| Formula | Space group | Method | Electronic part of the relative permittivity at the r²SCAN level |
|---|---|---|---|
| CuAu-I Ga0.5Al0.5As | - | r2SCAN | 9.73 |
| AgZn2InTe4 | I-42m | r2SCAN | 8.74 |
| B6As | R-3m | r2SCAN | 7.40 |
| TaVO5 | Pnma | r2SCAN | 4.39 |
| Mg2CdZnS4 | I-42m | r2SCAN | 4.54 |
| AgAl3As2Te2 | P-4m2 | r2SCAN | 8.00 |
| MgSc2O4 | Pnma | r2SCAN | 4.15 |
| Y3Ge6N11 | P4bm | r2SCAN | 5.35 |
| MoSb2O6 | P-1 | r2SCAN | 5.78 |
| KYGeS4 | P21 | r2SCAN | 4.42 |
| γ-Zn3(PO4)2 | P21/c | r2SCAN | 2.82 |
| magnesium diselenite | Pbcn | r2SCAN | 3.47 |
| Ca4Ta2O9 | P-3c1 | r2SCAN | 3.64 |
| ordered LiSn0.5Si0.5S2 | I-42m | r2SCAN | 7.47 |
| Mg2Ga2Se5 | P-3m1 | r2SCAN | 6.43 |
| MgInGaO4 | P4122 | r2SCAN | 3.75 |